Computed values

Task: estimate the HSE06 result for the (010) facet of Ag2HgSnS3Te (Cm) (8.2 Å slab).
Answer: electron affinity χ 4.38 eV

Q: What does r2SCAN give for the (100) facet of NaHgPS4 (I-4) (9.5 Å slab) (remark: doubtful: the cells may differ in a second way, such as a distortion that only some of them made, so their differences needn't come from the stated change)?
A: The electron affinity χ is 3.17 eV.

Q: What does rev-vdW-DF2 give for a sheet of Po2Bi2S (R-3m) (1 layer)?
A: The electron affinity χ is 4.48 eV.

Q: What does r2SCAN give for the (100) facet of stannite-type Cu2HgGeS4 (5.5 Å slab)?
A: The electron affinity χ is 4.76 eV.

Task: estimate the rev-vdW-DF2 result for an atomically thin sheet of ordered W0.5Mo0.5S2 (Cm) (2 layers thick) (remark: doubtful).
Answer: electron affinity χ 4.38 eV

Q: What does HSE03 give for the S_{Se} defect (site 1 of 3) in a sheet of ordered WSe1.5Te0.5 (dopant: S, 5.56%) (remark: doubtful: differences from other cells or methods may come from unequal k-meshes, smearings or other settings)?
A: The electron affinity χ is 5.06 eV.

Task: estimate the TASK result for the (010) facet of YWN3 (Pmc2_1) (5.9 Å slab).
Answer: electron affinity χ 2.99 eV

Task: estimate the r2SCAN result for the (001) facet of Tl2ZnF4 (I4/mmm) (20.7 Å slab).
Answer: electron affinity χ 2.10 eV

Task: estimate the HISS result for the (010) facet of In2Ga3AsSb4 (Imm2) (4.4 Å slab).
Answer: electron affinity χ 4.00 eV

Q: What does r2SCAN give for the (110) facet of Cd2OSe (I-42d) (7.9 Å slab)?
A: The electron affinity χ is 4.66 eV.

Task: estimate the HSE06 result for the (010) facet of ScBi2AlO6 (P2_1/c) (8.4 Å slab).
Answer: electron affinity χ 2.85 eV

Task: estimate the rev-vdW-DF2 result for the (11-20) surface of InAl3P2As2 (R3m) (4.0 Å film).
Answer: electron affinity χ 3.67 eV

Task: estimate the HISS result for the (100) surface of Cs2NiBr5 (I4mm) (7.5 Å film).
Answer: electron affinity χ 5.89 eV

Task: estimate the SCAN result for the (010) facet of LiC2HO2 (P-1) (4.7 Å slab).
Answer: electron affinity χ 3.00 eV

Q: What does HSE06+D3 give for an atomically thin sheet of GaBNP (C2/m) (1 ML)?
A: The electron affinity χ is 3.63 eV.

Q: What does r2SCAN give for the (001) facet of CrAsTe (P2_13) (12.5 Å slab)?
A: The electron affinity χ is 4.65 eV.